Calculated properties

## orthorhombic Bi1 In1 in Pmmn
PBE+D4 results
θ_D from the mean sound velocity: 154.2 K
experimental value: Bi1 In1 (B10 tetragonal, P4/nmm): Debye temperature = 140 K (calorimetric, low-temperature limit)

## orthorhombic As1 Au1 Cl1 Ga1 in I2_12_12_1
MACE-MPA-0 (machine-learned potential) results
E_form: -0.3 eV atom⁻¹

## cubic Bi1 Ca3 Cl3 in Pm-3m
AM05 results
atomic volume: 30 Å^3/atom

## rhombohedral Al1 Fe1 O3 in R32, P = 4 GPa
HSE03 results
net magnetic moment μ: 0.0 Bohr magnetons per atom
experimental value: Al1 Fe1 O3 (orthorhombic, Pna21) at ambient pressure: saturation moment per atom = 0.08 μB (powder, approximate, spontaneous magnetization per Fe)